First-principles data

Q: What does RPBE//rev-vdW-DF2 give for the CH$_{2}$C(O)CHC(CH$_{2}$)O + O → CH$_{2}$C(O)CHC(CH)O + OH reaction with all species adsorbed on Rh(100) (remark: not checked against measurements)?
A: The energy change of the surface reaction, each species adsorbed on its own is 0.08 eV.

Q: What does RPBE//rev-vdW-DF2 give for the splitting of surface-bound SiH$_{3}$Cl into adsorbed SiH$_{3}$ and one chlorine adatom on the silicon-terminated (112) face of tetragonal WSi$_{2}$ precovered with 12.9 oxygen atoms per square nanometer (A = 1.24 nm²) (remark: not checked against measurements; the surface itself rearranges; it may split as it lands; may include a further rebuilding of the surface)?
A: The energy change of the surface reaction, each species adsorbed on its own is -0.14 eV.

Q: What does optB88-vdW//rev-vdW-DF2 give for the reaction C2H2* → 2 CH* on Al-terminated D023-ZrAl3(110) (remark: not checked against measurements)?
A: The energy change of the surface reaction, each species adsorbed on its own is 0.02 eV.

Task: estimate the RPBE//rev-vdW-DF2 result for CH$_{3}$CH(CH$_{3}$)NCHCH* dissociation to CH$_{3}$CH(CH$_{2}$)NCHCH* and H* on NiSi(010) with mixed Ni/Si termination (indexed with b < a < c) (remark: not checked against measurements).
Answer: energy change of the surface reaction, each species adsorbed on its own -0.23 eV

Q: What does r²SCAN+rVV10 give for the reaction CH3* + H* → CH4(g) (recombinative desorption) at two bonded surface atoms (Al-CH3 and As-H) on otherwise clean AlAs(110) (simulation cell of area 1.36 nm²) (remark: not checked against measurements)?
A: The reaction energy to the separated products is 0.06 eV, the reaction energy to the adsorbed products, before desorption is -0.14 eV and the energy of desorption of the volatile reaction product is 0.20 eV.

Q: What does HSE06-D3(BJ)//r²SCAN+rVV10 give for the reaction O-Hf(OiPr)3* → O-HfH(OiPr)2* + Me2C=O (β-hydride elimination; following O-H* + Hf(OiPr)4 → O-Hf(OiPr)3* + iPrOH; the grafted Hf is bonded to one O and one OH of the surface) on α-cristobalite SiO$_{2}$(101) slab with 4.9 single Si–OH groups per square nanometer of surface (simulation cell of area 1.63 nm²) (remark: not checked against measurements)?
A: The reaction energy to the separated products is 2.66 eV, the reaction energy to the adsorbed products, before desorption is 1.73 eV and the energy of desorption of the volatile reaction product is 0.93 eV.

Task: estimate the RPBE//rev-vdW-DF2 result for the reaction cyclo[CH2CH2CH2CH2CH2CH2CH2CH]* → cyclo[CH2CH2CH2CH2CH2CH2CHCH]* + H* on Al/Cu-terminated η2-CuAl(001) (axes b < c < a) (remark: not checked against measurements).
Answer: energy change of the surface reaction, each species adsorbed on its own 0.23 eV

Task: estimate the optB88-vdW//rev-vdW-DF2 result for the elementary step SiBr$_{2}$CH$_{3}$* + * → SiBrCH$_{3}$* + Br* on Mo(110) (remark: not checked against measurements).
Answer: energy change of the surface reaction, each species adsorbed on its own -1.87 eV

Task: estimate the RPBE//rev-vdW-DF2 result for scission of surface-bound CHC into surface-bound CH and a carbon adatom on the Al termination of NiAl(100) (remark: not checked against measurements).
Answer: energy change of the surface reaction, each species adsorbed on its own -0.83 eV

Q: What does r²SCAN+rVV10//rev-vdW-DF2 give for N$_{2}$O(ads) → N$_{2}$(ads) + O(ads) on Ru(0001) at a PF$_{3}$ precoverage of 2.9 nm⁻² (A = 1.02 nm²) (remark: not checked against measurements)?
A: The energy change of the surface reaction, each species adsorbed on its own is -2.98 eV.

Task: estimate the r²SCAN+rVV10//rev-vdW-DF2 result for the reaction Ti(CH3)Cl3* + Al* → Ti(CH3)Cl2* + AlCl* on Al-terminated Al3Ti(110) (remark: this method puts whole depositions too far uphill; may include the slab's own magnetism).
Answer: energy change of the surface reaction, each species adsorbed on its own -0.05 eV

Task: estimate the rev-vdW-DF2 result for the reaction Ti(CH3)2Cp2* → Ti(CH2)(CH3)Cp2* + H* on N/Ti-terminated TiN(100) (remark: this method puts whole depositions too far uphill).
Answer: energy change of the surface reaction, each species adsorbed on its own 0.97 eV

Task: estimate the optB88-vdW//rev-vdW-DF2 result for the reaction Si3H8* → SiH3SiHSiH3* + H* on Si-terminated IrSi(011) (axes b < a < c) precovered with 4.4 PF3 per nm² (A = 1.57 nm²) (remark: not checked against measurements; an adsorbate has partly split).
Answer: energy change of the surface reaction, each species adsorbed on its own -0.52 eV

Task: estimate the r²SCAN+rVV10 result for the reaction Cl(g) + H* → HCl(g) (abstraction by a radical) at a surface Si atom on H-terminated 3C-SiC(001)-(2×1) (surface supercell of 1.52 nm²) (remark: not checked against measurements; the path is probably at a poor site).
Answer: reaction energy from separated reactants to separated products -0.88 eV, energy of reaction from isolated reactants to adsorbed products, before any product desorbs -1.12 eV and desorption energy of the volatile product 0.24 eV

Task: estimate the optB88-vdW//rev-vdW-DF2 result for the reaction SiCH3* + H* → CH4* + Si* on Mo/Si-terminated tetragonal MoSi2(110) (remark: not checked against measurements).
Answer: energy change of the surface reaction, each species adsorbed on its own -0.02 eV

Q: What does r²SCAN+rVV10 give for the etch step *TaO + *Cl → TaOCl(g) (the Ta is an adatom, and takes Cl from the terrace) on Cl-covered Ta(110) (4.9 Cl atoms per nm² on the terrace) (cell area 1.23 nm²) (remark: not checked against measurements)?
A: The ΔE$_{rxn}$ with the product adsorbed in its lowest-energy form found is -0.15 eV.